DFT results

crystal & space group & case & theory & remark & result \\
\hline
single N-for-O substitution in an amorphous oxide with cation composition In:Ga:Zn = 1:3:2 & - & at an O position whose bonds measured 1.86 and 1.89 Å to Ga and 2.19 Å to In before the defect was introduced & r²SCAN & a learned potential made the glass; not checked against measurements, and a related check on crystals missed; a single hole may be bound too weakly; one site in one model & (0/−) defect level below the bottom of the conduction band 1.33 eV; (0/−) defect level above the top of the valence band 0.30 eV \\
a-Si$_3$N$_4$ with an areal density of 4.3 per nm² for NH$_2$ and 4.3 per nm² for NH & - & (cyclopentadienyl)tris(dimethylamido)hafnium adsorbed on a full inhibitor layer of 1,2,4-triazole (bound by triazole + NH2* → C2H2N3* + NH3; 3.4 per nm²), less one molecule per cell,, in-plane cell area 1.16 nm² & transition-state theory on optB88-vdW//r²SCAN+rVV10 & not checked against measurements; one patch of a glass that a learned potential made; the slab has a lower form; with estimated vibrations & E$_a$(molecular desorption, 250 °C) in the Arrhenius rate law 1.31 eV; common logarithm of k$_{des}$ in s⁻¹ for the molecularly adsorbed species leaving intact at 150 °C 3.5; common logarithm of k$_{des}$ in s⁻¹ for the molecularly adsorbed species leaving intact at 250 °C 6.5; common logarithm of k$_{des}$ in s⁻¹ for the molecularly adsorbed species leaving intact at 350 °C 8.5 \\
gaseous CH3N(CH3)SiH2SiH3 & - & - & ωB97X-D3(BJ) & - & total dipole moment 1.26 D \\
unsupported (100) nanosheet comprising 5 cationic layers of orthorhombic Pbcn-ZrO$_2$ & - & indices in the a, b, c = 5.0, 5.6, 5.2 Å setting, adsorbate-free & HSE06 on r²SCAN+rVV10 geometries & this method missed its lab check; the Pbcn crystal isn't quite a minimum; it may have no barrier to the lower form; only metastable; the k-mesh can miss a band edge & average bulk-referenced IP of the two surfaces 8.67 eV \\
N at the coincidence interface of Ir(111) with bcc Ta(110) & - & one solute atom per 0.77 nm², matched at 6:5 surface cells, rotated by 19.5°, Ta strained by 0.8% and -1.3% & GGA-PBEsol & not checked against measurements; an idealized interface, with no sites tried inside the Ta & lowest segregation energy, referenced to an interstitial site in bulk Ir (negative values favour segregation) -4.90 eV \\
bare Ru(0001) & - & reaction [CHO2]* + Hf(NMe2)4 → NMe2* + [CHO2]Hf(NMe2)3* (Hf(NMe2)4 = tetrakis(dimethylamido)hafnium) at a full inhibitor layer of HCOOH (bound by HCOOH → CHO2* + ½ H2; 7.6 per nm²), less one molecule per cell,, 1.57 nm² cell & r²SCAN+rVV10 & not checked against measurements & reaction energy before product desorption, relative to the separated reactants -1.00 eV \\
non-crystalline In–Ga–Zn oxide with [In]:[Ga]:[Zn] = 3:2:1 & - & In atom (neighbours O at 2.09, 2.13, 2.15, 2.18 and 2.19 Å; nearest metal In at 3.24 Å; 2.34 Å from the defect) at an O vacancy (charge +1; the missing O was bonded to 3 In; nearest metals In at 2.1 Å, In at 2.2 Å, In at 2.3 Å, Ga at 3.0 Å and Ga at 3.4 Å) & r²SCAN & not checked against measurements; a learned potential made the glass; it may ionize in a larger cell; this method's Ga and In couplings were 30 to 70% too small in two measured radicals; the isotropic part lacks core polarization; this form is never the stable one in HSE06 & Fermi contact term for ¹¹⁵In 175 MHz; principal ¹¹⁵In hyperfine coupling constant of least magnitude 166 MHz; second-strongest principal hyperfine coupling to the indium-115 nucleus 168 MHz; ¹¹⁵In HFCC (largest-magnitude principal component) 192 MHz \\
amorphous InGaZnO4 (cooled at 270 K/ps) & - & O atom (bonded to 3 In and 1 Zn at 1.94 to 2.33 Å), defect-free, quenched sample 5 & r²SCAN with semicore states & such values missed their lab check; a learned potential made the glass & electric quadrupole coupling constant C_Q of the O-17 nucleus 1.97 MHz \\
gas-phase reaction SiCl(CH3)3 → Si(CH2)(CH3)2 + HCl & - & - & ωB97M(2)//PBE0-D3(BJ) & the same calculation in ωB97M-V missed its lab check on main-group barriers; the saddle lies below the separated products & one-step enthalpy of activation, 298 K 314.1 kJ/mol \\
bare W(110) slab & - & Zr atom (in C8H23N4Zr; bonded to H and 4 N, and to 2 W of the surface) of reacted Zr(NMe2)4 (split into C8H23N4Zr (on W) and H (on W)), adsorbate coverage of 0.88 per nm² & RPBE ΔSCF on r²SCAN+rVV10 geometries & not checked against measurements; other products may be lower; less sure for a transition metal in a compound & core-level Zr 3d5/2 binding-energy shift (relative to Zr bonded to 4 N in gaseous Zr(NMe2)4, after adding the adsorbate-free surface's work function) -0.39 eV \\
wurtzite Al0.67Sc0.33N with Ca on 4.17% of the cation sites and Si on 4.17% of the cation sites & - & stress-free, one quasi-random Al28Sc16Si2Ca2N48 cell, uniform polarization reversal through the layered hexagonal structure & r²SCAN+rVV10 & - & saddle-point volume per cation site 22.43 Å³; c/a ratio at the transition state 1.283; theoretical band gap (at the transition state) 2.08 eV \\
freestanding (0001)-oriented film of wurtzite AlN (P63mc, 4 cation layers thick) & - & cell: 2×2, cell area: 33 Å², adsorbates per cell: 3 × (F⁻ on positive face + H⁺ on negative face) & LDA on r²SCAN+rVV10 geometries & not checked against measurements; sensitive to the arrangement of H & vacuum level step across the film (positive-polarization side minus negative-polarization side) 4.83 eV \\
organosilicate glass (SiCOH) with two methyl groups to three Si (modelled as Si27C18O45H54) & - & reaction Si-O + HCl → Si-Cl + H-O of one molecule with one Si-O bond, at one 1.62 Å bond picked as typical, with the attacked Si bonded to 3 O and 1 C, and the leaving O to 2 Si at an angle of 150° to the bond & transition-state theory on r²SCAN+rVV10 & not checked against measurements; the glass is a bond-switching model; may be several orders of magnitude too high; rough, as the saddle's unstable mode wasn't resolved; no tunnelling or back reaction & log10 rate coefficient (s⁻¹, molecule already at the bond, 25 °C) -17.9; decadic logarithm of the rate in s⁻¹, normalised per bond, with the dissolved molecules in equilibrium with 1 bar of gas at 25 °C -18.9 \\
rearranged form of bare β-Ga2O3(010), after adsorbing 0.7 HBr per nm² & - & reaction HBr(g) → HBr(surface, split or whole), 1.37 nm² cell & r²SCAN+rVV10 & not checked against measurements & mean reaction energy between zero coverage and this coverage -2.57 eV \\
alpha-Al$_2$O$_3$ & R$\bar{3}$c & interstitial O (O$_{\mathrm{i}}$), spin magnetic moments of 0 and 1 μB in charge states 0 and -1, respectively & r²SCAN & one charge is never the lowest (negative U); from an extrapolated curve; such barriers missed their lab check, and real ones can be far lower & classical electron capture barrier at charge 0 from the configuration coordinate diagram 0.03 eV; Marcus activation energy for electron capture by the defect in charge state 0 0.00 eV; Marcus hole-capture barrier, q = -1 0.00 eV \\
(11$\bar{2}$0)-oriented 180° wall in LiTaO$_3$ (R3c) & - & Y-wall, c-plane biaxial strain -3% & LDA on r²SCAN+rVV10 geometries & not checked against measurements & domain-wall energy 81 mJ/m²; Peierls barrier of the domain wall per unit area 57.7 mJ/m² \\
intermediate in the aqueous cleavage of the Ge-Ge bond of GeH2(GeH3)-GeH3 (a cluster model of germanium) by NH2O⁻ & - & 3 further explicit waters, etchant at 1 mol/L, direct path with no adduct; at this point: with the bond broken and a new group on the center & B3LYP-D4/C-PCM & - & interatomic distance r(Ge-Ge) for the bond to the departing group 5.132 Å; Ge–O bond distance (new bond) 1.860 Å; bond angle between the newly attached and departing groups 56 degrees \\
amorphous SiO$_2$ dried to 1.4 free OH per nm², with strained Si atoms exposed & - & MoOCl4 adsorbed, in-plane cell area 1.45 nm² & rev-vdW-DF2//r²SCAN+rVV10 & not checked against measurements; one patch of a glass that a learned potential made; the slab has a lower form & adsorption energy of the intact molecule, negative when bound -0.71 eV \\
CHCCO adsorbate on Cu(111) & - & - & r²SCAN+rVV10//rev-vdW-DF2 & the same calculation in rev-vdW-DF2 missed its lab check & formation energy E$_f$ with respect to gaseous CH$_4$, H$_2$O and H$_2$ 6.03 eV \\
polar o-HfO$_2$ co-doped on the cation sublattice with Y (6.25%) and Ta (6.25%) & - & stress-free, one SQS (Hf$_{28}$Y$_2$Ta$_2$O$_{64}$), homogeneous switching, polar layers become spacers and spacers become polar & r²SCAN+rVV10 & not checked against measurements; another path to the same state is lower & ferroelectric switching barrier 81.3 meV per formula unit \\
gas-phase dissociative ionization e⁻ + IrCp(CO)(NMe3) → IrCp(CO)⁺ + NMe3 + 2 e⁻ & - & - & B2GP-PLYP-D3(BJ)//ωB97X-D3(BJ) & not checked against measurements & thermodynamic energy threshold E$_{thr}$ at 0 K 8.91 eV \\
the gas-phase reaction BH3(PMe3) → BH3 + PMe3 & - & - & a collision-limit estimate on ωB97M-V//PBE0-D3(BJ) & not checked against measurements & log10 of an upper bound on the high-pressure rate constant in s⁻¹ at 200 °C -0.3; log10 of an upper bound on the high-pressure rate constant in s⁻¹ at 300 °C 2.7; log10 of an upper bound on the high-pressure rate constant in s⁻¹ at 400 °C 4.9 \\
zinc-blende AlAs & F-43m & vacancy of As, in its lowest form at each charge & HSE & not checked against measurements & isotropic elastic dipole in charge state +3 with the Fermi level at the VBM (positive for lattice expansion) 9.3 eV \\
PtAl & P2$_1$3 & antisite Al on the Pt sublattice (Al$_{\mathrm{Pt}}$) & r²SCAN + dilute-defect thermodynamics with r²SCAN vibrations & not checked against measurements & log₁₀ of the thermal-equilibrium defect concentration per lattice site at 400 °C at exact stoichiometry -16.1; log10 of the equilibrium defect site fraction (per lattice site) at 400 °C, 0.2 at.% Al excess -2.7; log10 of the equilibrium defect site fraction (per lattice site) at 400 °C, 0.2 at.% Pt excess -24.7 \\